Computed values

Cd5Sn (space group R32, #155), +1% biaxial strain in the (0001) plane; DFT-PBEsol; atomic volume: 22.2 A^3/atom